Computed values

compound & symmetry & system & functional & cubic-to-harmonic force ratio in percent at classical thermal displacements & four-phonon share of heat-carrying phonon scattering in per cent & off-diagonal contribution to lattice thermal conductivity in percent \\
\hline
Ag3In2(PO4)3 & C2/c & at 300 K & DFT-r2SCAN & 14 & 22 & 57 \\
cesium gadolinium molybdenum oxide (CsGdMo2O8) & P2/c & at 600 K & DFT-r2SCAN & 20 & 23 & 52 \\